Fe$_{Si}$ in monoclinic Cu$_{2}$SiS$_{3}$ was studied in the study of a defect (r2SCAN, along one configuration coordinate), where its full width at half height of the defect luminescence band at 300 K equals 0.17 eV.
Within r2SCAN+rVV10, Mg$_{2}$Al$_{2}$Se$_{4}$S (#164) is found to have a D$_{calc}$ of 3.70 g/cc, an energy relative to competing phases of 29 meV/atom and an E$_{coh}$ per atom of 4.02 eV per atom.
The (211) face of LaPd$_{2}$O$_{4}$ (#88) was studied in r2SCAN, where its work function equals 4.58 eV.
Within r2SCAN+rVV10, Y4Al2O9 (P21/c) is found to have a calculated E$_{g}$ of 4.98 eV.